Calculated properties

| crystal | symmetry | functional | energy of formation [eV per atom] |
|---|---|---|---|
| Cu2KS2 | C2/m, No. 12 | DFT (PBE) | -0.6 |
| Cs3RbO4 | Pmm2, No. 25 | r²SCAN+rVV10 | -1.2 |